DFT results

* rutile VO2 in P42/mnm: PW91 total magnetic moment per atom 0.33 μB/atom
* rhombohedral CoSb2Te4 in R-3m, 2D sheet, 2 layers: rev-vdW-DF2 total magnetic moment per atom 0.15 μB/atom
* SbSe2Te2V, 2D sheet: DFT-PBE total magnetic moment per atom 0.19 μB/atom
* monoclinic Al2Au2EuK(010) surface in Cm, 9.7 Å film: DFT-PBE total magnetic moment per atom 1.18 μB/atom
* rhombohedral Ba2LaO6Ru in R-3: DFT-PBEsol total magnetic moment per atom 0.30 μB/atom
* orthorhombic CoFe2Ni in Pmmm: DFT (LDA) total magnetic moment per atom 1.48 μB/atom
* Ni3Pt, thin film exposing the (111) face, about 8 Å thick: DFT-PBE total magnetic moment per atom 0.66 μB/atom
* CoFe in P-6m2, (11-20) surface, 7.5 Å film: DFT-PBE total magnetic moment per atom 2.29 μB/atom